Calculated properties

EAM (force field) predicts that WMo3 in No. 123 (+1.5% biaxial strain in the (001) plane) has a cell volume per atom of 16.0 Å³/atom.